Crystal & Symmetry & Case & Theory & Remark & ΔV per Pb atom vs. the undoped host [Å³] \\
\hline
W & Im-3m, No. 229 & periodically ordered alloy containing 1 Pb_W per 16 W lattice sites, charge-neutral W$_{15}$Pb cell with Pm-3m symmetry & r2SCAN & good to about 1 Å³ & 5.7 \\